Simulation summary

Calculations on a polar o-phase (Pca21) HfO2 (101) film with 12 layers of metal ions and vacuum on both sides (polarization along c, per 36 Å² cell: 3 H2O on each side, 1 H⁺ removed from the positive side and added to the negative side) with r2SCAN+rVV10 (remark: not checked against measurements) yield an average Bader charge on the cations of cation plane 7, counting from the surface with positive polarization charge of 2.66 e, an average Bader charge on the cations of cation plane 8, counting from the surface with positive polarization charge of 2.66 e, an average Bader charge on the cations of cation plane 9, counting from the surface with positive polarization charge of 2.66 e, an average Bader charge on the cations of cation plane 10, counting from the surface with positive polarization charge of 2.66 e, an average Bader charge on the cations of cation plane 11, counting from the surface with positive polarization charge of 2.67 e and an average Bader charge on the cations of cation plane 12, counting from the surface with positive polarization charge of 2.66 e.
Calculations on a polar o-phase (Pca21) Hf0.5Zr0.5O2 (101) film with 12 layers of metal ions and vacuum on both sides (polar axis along c, alternating Hf and Zr planes, clean surfaces) with r2SCAN+rVV10 (remark: not checked against measurements; it may have no barrier to the lower form; only metastable) yield an average Bader charge on the cations of cation plane 7, counting from the surface with positive polarization charge of 2.67 e, an average Bader charge on the cations of cation plane 8, counting from the surface with positive polarization charge of 2.67 e, an average Bader charge on the cations of cation plane 9, counting from the surface with positive polarization charge of 2.67 e, an average Bader charge on the cations of cation plane 10, counting from the surface with positive polarization charge of 2.68 e, an average Bader charge on the cations of cation plane 11, counting from the surface with positive polarization charge of 2.65 e and an average Bader charge on the cations of cation plane 12, counting from the surface with positive polarization charge of 2.59 e.